Task: estimate the G0W0@ωB97X-D3(BJ)//ωB97X-D3(BJ) result for gaseous Nb(iPr)Cl4 (name: tetrachloro(isopropyl)niobium) (remark: not checked against measurements).
Answer: binding energy of the occupied level numbered 1 from the HOMO, degenerate sets counted once 10.1 eV, binding energy of the occupied level numbered 2 from the HOMO, degenerate sets counted once 11.0 eV, binding energy of the occupied level numbered 3 from the HOMO, degenerate sets counted once 11.4 eV, binding energy of the occupied level numbered 4 from the HOMO, degenerate sets counted once 12.0 eV, binding energy of the occupied level numbered 5 from the HOMO, degenerate sets counted once 12.2 eV and binding energy of the occupied level numbered 6 from the HOMO, degenerate sets counted once 12.8 eV

Q: What does rev-vdW-DF2 give for the band of the W-Cl stretch of Cl bonded to W (one mode per cell) at the reacting site after the step WCl4* → WCl3* + Cl* (earlier: WCl5 dissociates at its bond to Cl) on clean (0001) surface of ruthenium (1.0 nm² cell) (remark: not checked against measurements; the product may have lower forms)?
A: The out-of-plane IR intensity per cell is 25 km/mol.

Q: What does LAK on r²SCAN geometries give for an O atom (bonded to 2 Ga and 1 Zn; 3.45 Å from the defect) at an O vacancy with one H 4.0 Å away (charge -1; as H on metal; the missing O was bonded to 1 Ga and 2 Zn; the metals nearest to the vacant site are Zn at 1.4 Å, Zn at 1.7 Å, Ga at 2.1 Å, Ga at 3.1 Å and Zn at 3.2 Å) in amorphous Ga-Zn oxide (Ga:Zn = 1:2) (remark: such values missed their lab check; a learned potential made the glass; metals trap two of the electrons, and in HSE06 such forms are almost never as stable as charge +1)?
A: The nuclear quadrupole coupling constant C_Q of ¹⁷O is 4.88 MHz.

Q: What does r²SCAN+rVV10//rev-vdW-DF2 give for C₂H₅ on Al-terminated D0₂₃-ZrAl₃(110) (remark: the same calculation in rev-vdW-DF2 missed its lab check)?
A: The formation energy ΔEf with respect to gaseous CH₄ and H₂ is 1.09 eV.

Task: estimate the rev-vdW-DF2 result for the transition state for diffusion of F into the Ni-terminated δ-Ni2Si(100) surface (axes b < a < c, 1.9 F atoms/nm², between its most stable site on the surface and that up to 2.15 Å deep) (remark: the saddle leads to a state with a displaced host atom).
Answer: maximum atomic displacement d_max in the host 1.04 Å and elastic strain energy stored in the host lattice 1.79 eV

Q: What does DFT-r2SCAN give for diffusion of sulfur along a Σ7 (321)[1̄11] symmetrical tilt grain boundary in face-centered cubic copper (remark: this method missed its lab check)?
A: The E_seg relative to the most stable bulk Cu site (negative = bound) is -1.09 eV.

Q: What does DFT-r2SCAN give for a Zn atom (bonded to 3 O; to 4 O without the defect; 2.60 Å from the defect) at an O vacancy holding one H (charge +1; as H on metal; the missing O was bonded to 2 Ga and 1 Zn; nearest metals Ga at 1.8 Å, Ga at 1.8 Å, Zn at 2.6 Å, Zn at 3.2 Å and Ga at 3.4 Å) in amorphous In-Ga-Zn oxide (In:Ga:Zn = 1:3:6) (remark: such values missed their lab check; a learned potential made the glass)?
A: The ⁶⁷Zn C_Q is 55.7 MHz and the quadrupolar asymmetry parameter ηQ is 0.38.

Task: estimate the LAK with a full core hole on r²SCAN geometries result for an O atom (neighbours Ga at 1.84 Å (which has 4 O), In at 2.08 Å (5 O), In at 2.19 Å (5 O); 2.13 Å from the defect) at an O vacancy (charge +2; the missing O was bonded to 2 In and 1 Ga; nearest metals Ga at 2.0 Å, In at 2.3 Å, In at 2.6 Å, Ga at 2.9 Å and Ga at 3.7 Å) in amorphous indium gallium oxide with an atomic In:Ga ratio of 2:1 (remark: such values missed their lab check; a learned potential made the glass).
Answer: O K-edge XAS onset shift vs. the same atom in the defect-free structure -0.16 eV and O K-edge XAS centroid shift vs. the same atom in the defect-free structure -0.39 eV

Task: estimate the RPBE result for a single Pt adatom on clean TaC(100) (remark: the same calculation in r2SCAN+rVV10 missed its lab check on barriers).
Answer: lowest-barrier direction's hop activation energy 0.319 eV

Q: What does PBEsol ΔSCF on r²SCAN+rVV10 geometries give for a C atom (in a molecule with no bond to the surface; bonded to 3 H and C; one of 2 alike) of intact adsorbed iPrOH on (101) surface of α-cristobalite SiO₂ bearing 2.4 trimethylsiloxy and 2.4 OH groups per square nanometer (coverage 0.61 per nm²) (remark: not checked against measurements; one of several forms of this termination)?
A: The C 1s BE shift relative to C bonded to 3 H and C in isolated gas-phase IPA, 2-atom average is -1.00 eV.

Q: What does PBEsol on HSE06 geometries give for a Mg(Ga)-In(Ga) pair in wurtzite gallium nitride (P6₃mc, no. 186) (charge 0, spin 1/2, about C1 symmetry, nucleus: Ga with 4 N at 1.91 to 1.96 Å, 1.91 Å from the atom with the most spin, the 2nd highest in isotropic coupling's size of 3 such) (remark: may not be the lowest state of this charge; the cell is far too small for this state; not a gapped ground state in this method; sensitive to the k-mesh)?
A: The ⁶⁹Ga nuclear quadrupole coupling eQV_zz/h is -12.0 MHz and the net unpaired spin inside the atomic Voronoi polyhedron is 0.000 electrons.

Q: What does DFT-r2SCAN give for an O atom (bonded to 4 In; 3.12 Å from the defect) at an O vacancy (charge 0; the missing O was bonded to 2 In and 2 Zn; nearest metals In at 1.7 Å, Zn at 1.7 Å, In at 2.4 Å, Zn at 2.7 Å and Zn at 3.1 Å) in amorphous InGaZnO_x (In/Ga/Zn molar ratio 5/1/6) (remark: such values missed their lab check; a learned potential made the glass; the sign means little, as η is near 1)?
A: The nuclear quadrupole coupling constant C_Q of ¹⁷O is 1.74 MHz and the quadrupolar asymmetry parameter ηQ is 0.90.